Computed values

We ran PET-OMat-S (machine-learned potential) on Ga3Ni3Ir3MgLi2 [Imm2] and found that its bulk modulus is 152 GPa.
When HfNa2TeO6 [R-3] is calculated with MACE-MPA-0 (machine-learned potential), the bulk modulus is 126 GPa.
When Ag2PdPt5 [Amm2] is calculated with PET-OMAD-S (machine-learned potential), the bulk modulus is 210 GPa.
We ran PET-OMat-S+D3(BJ) (machine-learned potential) on NaLaTe2 [R-3m] and found that its bulk modulus is 32 GPa.
We ran PET-OMat-S (machine-learned potential) on Ta6TiVCo4 [Amm2] and found that its bulk modulus is 204 GPa.
When In3Ti [I4/mmm] is calculated with DFT-HSE06, the bulk modulus is 84 GPa.
We ran PET-MAD-S 1.6 (machine-learned potential) on BiFrN2 [Fd-3m] and found that its bulk modulus is 47 GPa.
When Au2PtPdCa4P4 [Imm2] is calculated with DFT-HSE06, the bulk modulus is 83 GPa.
When In2NiIrMg4 [P-6m2] is calculated with DFT-PBEsol, the bulk modulus is 82 GPa.
When InB4PSb3As [P1] is calculated with DFT-PBEsol, the bulk modulus is 99 GPa.
We ran DFT-PBEsol on BaCaAuGa [R3m] and found that its bulk modulus is 21 GPa.
We ran MACE-MPA-0 (machine-learned potential) on LiPdP [F-43m] and found that its bulk modulus is 82 GPa.